First-principles data

LiSrBi (Pnma), (100) surface, 8.1 Å film; DFT (PBEsol) (remark: doubtful: the cells may differ in a second way, such as a distortion that only some of them made, so their differences needn't come from the stated change); surface energy: 0.79 J/m²
SrPtWO6 (P312), (11-20) surface, 5.2 Å film; r2SCAN meta-GGA (remark: doubtful: a missing or small moment may come from starting with too little spin, or none); surface energy: 0.92 J/m²
Pd3Ag4 (#71), (010)-oriented surface, 9.9 Å thick film; EAM (force field); surface energy: 1.22 J/m²
PuAl4 (#74), (100)-oriented surface, 4.4 Å thick film; PET-OMat-S (machine-learned potential) (remark: not the ground state); surface energy: 1.21 J/m²
Y3Pt (#62), (100)-oriented surface, 10.5 Å thick film; r2SCAN meta-GGA; surface energy: 1.17 J/m²
Zr2TiRuN4 (#11), (010)-oriented surface, 8.0 Å thick film; DFT (PBEsol); surface energy: 2.71 J/m²
Ti2Sn (#139), (001)-oriented surface, 9.0 Å thick film; DFT-LDA; surface energy: 2.99 J/m²
Sc6Te3SeS2 (C2/m), (010) surface, 17.4 Å film; HSE12s (remark: doubtful: it includes the strain energy of another functional's geometry); surface energy: 1.01 J/m²
Ti2WAl (#225), (110)-oriented surface, 6.7 Å thick film; HSE06 hybrid DFT (remark: doubtful: it includes the strain energy of another functional's geometry); surface energy: 2.42 J/m²
ThSi2 (#191), (10-11)-oriented surface, 10.7 Å thick film; SevenNet-0 (machine-learned potential); surface energy: 0.63 J/m²
VNi5 (#12), (110)-oriented surface, 6.3 Å thick film; DFT (PBEsol); surface energy: 2.94 J/m²
Ni3In2 (#194), (10-10)-oriented surface, 9.0 Å thick film; HSE06 hybrid DFT (remark: doubtful: it includes the strain energy of another functional's geometry); surface energy: 1.33 J/m²